compound & symmetry & system & method & remark & vacuum work function [eV] \\
\hline
CaAu₂Si₂ & I4/mmm & (100) surface, 10.8 Å slab & r2SCAN+SOC & - & 4.32 \\
TiNiSi-type LaPdSn & - & (001) surface, 11.9 Å slab & PBEsol & - & 3.03 \\
MoRh₂Co & I4/mmm & (100) surface, 5.6 Å slab & r2SCAN & - & 4.68 \\
orthorhombic tungsten diphosphide & - & (100) surface, 9.5 Å slab & rev-vdW-DF2 & - & 4.97 \\
LaPtAl & Pnma & (001) surface, 11.7 Å slab & PBEsol & - & 2.84 \\
NbRh & - & (001) film, about 11 Å thick & r2SCAN & - & 4.27 \\
AuInSn & F-43m & (110) surface, 4.7 Å slab & r2SCAN+SOC & - & 4.34 \\
Nb₂Ru₆B & Fm-3m & (111) surface, 13.6 Å slab & r2SCAN & - & 4.98 \\
Mg₄GaSn & P4/mmm & (101) surface, 11.4 Å slab & HISS & - & 3.75 \\
VW₃CN₃ & P3m1 & (11-20) surface, 5.7 Å slab & r2SCAN & - & 4.71 \\
Nb₅Cu & P4/mmm & (110) surface, 9.3 Å slab & SG4 & - & 4.40 \\
Ru₂AuAl₃ & P4/mmm & (110) surface, 6.5 Å slab & LDA & - & 5.08 \\
211 MAX phase Ta₂AlC & - & (11-20) surface, 4.6 Å slab & PBEsol & - & 3.89 \\
MgFe₆Ge₄ & - & thin (0001)-oriented layer, around 13 Å in thickness, indices relative to the ordered structure's axes, outermost Ge exchanged for Pb & MS-B86bl & doubtful & 3.93 \\
Co2N & Pnnm & (100) surface, 8.4 Å film & r2SCAN & - & 4.52 \\
ZrSnS₄ & - & Ga_Sn center in a sheet, 1 in every 6 substituted & HSE06 & - & 7.17 \\
ZrNi₂Al₅ & I4/mmm & (100) surface, 6.0 Å slab & r2SCAN+SOC & doubtful: the k-mesh, or the interpolation on it, may be too coarse & 4.45 \\
Ti3Nb & Amm2 & (010) surface, 4.7 Å film & vdW-DF-cx & - & 2.80 \\
tungsten diarsenide (WAs₂) & C2/m & (010) surface, 8.2 Å slab & LDA & - & 4.88 \\
β-polonium & - & (10-10) surface, 9.6 Å slab & HSE06 & doubtful & 4.64 \\
TiCuB & Cmcm & (001) surface, 4.5 Å slab & PBEsol & - & 4.22 \\
Zr₄ZnInC₂ & P-6m2 & (11-20) surface, 8.3 Å slab & r2SCAN+D3(BJ) & - & 3.02 \\
Ir2NiO6 & P42/mnm & (101) surface, 8.0 Å film & BEEF-vdW & doubtful & 6.53 \\
RbAgGaF₆ & C2 & (100) surface, 5.7 Å slab & LDA & - & 7.38 \\
Ti₄FeRh & P4/mmm & (101) surface, 8.6 Å slab & BEEF-vdW & - & 3.47 \\
Sc₄Pt₂Ag & R-3m & (0001) surface, 7.4 Å slab & EV93 & - & 2.36 \\
VMo₄Ir₅ & P4/mmm & (101) surface, 10.8 Å slab & HSE06 & - & 4.34 \\
Ti3Pt2NiGe3 & Imm2 & (010) surface, 12.3 Å film & r2SCAN & - & 4.26 \\
VRh3Ga2 & P4/mmm & (110) surface, 6.0 Å film & PBEsol & - & 4.69 \\
La₂AgSi & P2₁/m & (010) surface, 4.4 Å slab & PBEsol & - & 2.54 \\
NiCu₂Sn₄ & R-3m & (0001) surface, 8.8 Å slab & HSE06 & - & 4.07 \\
Ca2CuFeO3S & - & (100) film, about 8 Å thick & r2SCAN & doubtful: the cell isn't fully relaxed & 3.73 \\